formula & space group & system & method & remark & result & measured \\
\hline
(001) GeSiSe3 surface & No. 12 & - & HSE06, as a correction to r²SCAN+rVV10 & - & ionisation energy by HSE06 5.39 eV; electron affinity by HSE06 at the most stable face 3.93 eV & - \\
Na3MnO4 & No. 31 & - & r²SCAN+U & the magnetic order is undecided & largest atomic moment 1.57 μB; magnetisation 0.20 T; lead of parallel spins over the best other order 0.0 meV per magnetic atom & - \\
(112) Tb2Pd5Ge2 surface & No. 123 & slab: large & RPBE & - & adsorption energy of O by RPBE -0.19 eV; adsorption energy of CO by RPBE -1.35 eV; adsorption energy of O less that of CO by RPBE 1.164 eV & - \\
Y3BiO6 & R-3 & interstitial Zn & the study of a defect (r²SCAN, against HSE06's band edges) & - & defect's formation energy in mid-gap, under the growth that favours it 2.86 eV; interstitial's formation energy in mid-gap, from its element 1.79 eV & - \\
Ag16Hg8CoSn7Se8S24 & No. 8 & - & r²SCAN+rVV10 & - & bulk modulus 51 GPa & - \\
(114) La3AgSn3 surface & No. 63 & - & r²SCAN & - & work function 3.43 eV & - \\
Mg36RuIr17 & No. 123 & - & r²SCAN & - & formation energy -0.33 eV/atom & - \\
RhPt & No. 166 & - & r²SCAN & - & shear modulus 111 GPa; Young's modulus 295 GPa & - \\
Ga2BiSb & No. 122 & - & r²SCAN & - & density 6.42 g/cm³; energy above competing phases 4 meV/atom; cohesive energy 2.75 eV/atom; states at Fermi level 0.00 per eV per atom & - \\
Mn4Co3 & R-3 & - & r²SCAN & - & largest atomic moment 3.44 μB; magnetisation 1.83 T; size of the spin polarisation at Fermi level 86 % & - \\
NdAu2Ge2 & No. 139 & - & r²SCAN & - & formation energy -0.58 eV/atom & - \\
WNCl3 & No. 2 & - & r²SCAN+D4 & - & exfoliation energy 8.5 meV/Å²; depth of a free layer's highest filled level below the vacuum's 7.773 eV; net moment of a free layer 0 μB per nm²; calculated excess of a free layer's least direct gap over its band gap 0.00 eV; calculated excess of a free layer's band gap over the crystal's 0.06 eV & - \\
PbTi2O6 & No. 12 & - & r²SCAN (on a learned potential's structures, which DFT didn't relax again where its forces were small, with any size correction from that potential's own relaxations) & - & migration barrier for O by vacancies in all three directions 1.95 eV & - \\
cristobalite-like GeSe2 & No. 122 & - & r²SCAN+rVV10 & - & shear modulus 14 GPa; Young's modulus 35 GPa & GeSe2 (amorphous): shear modulus = 11 GPa, Young's modulus = 27.5 GPa \\
MgGa2SnN4 & No. 31 & - & HSE06 & - & calculated least direct gap 2.61 eV; calculated band gap with spin-orbit coupling 2.61 eV & - \\
Er5S7 & No. 12 & - & r²SCAN & - & shear modulus 44 GPa; Young's modulus 114 GPa & - \\